Calculated properties

Formula & Theory & Shortest bond from adsorbate Rh to surface Rh [Å] & Longest Rh-C bond length within the adsorbate [Å] & Longest C-C bond length within the adsorbate [Å] \\
\hline
RhCp adsorbed on Rh(100) & rev-vdW-DF2 & 2.58 & 2.23 & 1.44 \\